DFT results

CdHgSe2 (#8)
functional: r²SCAN
average distance d_avg from Cd to the 4 nearest atoms: 2.658 angstrom
average distance d_avg from Hg to the 4 nearest atoms: 2.677 angstrom

ZnCd3Te4 (#38)
functional: r²SCAN
average distance d_avg from Cd to the 4 nearest atoms: 2.834 angstrom

MgZnCdO3 (#1)
functional: r²SCAN
average distance d_avg from Cd to the 4 nearest atoms: 2.192 angstrom

Mg2CdZnSe4 (#8)
functional: HSE06
average distance d_avg from Cd to the 4 nearest atoms: 2.636 angstrom
average distance d_avg from Mg to the 4 nearest atoms: 2.575 angstrom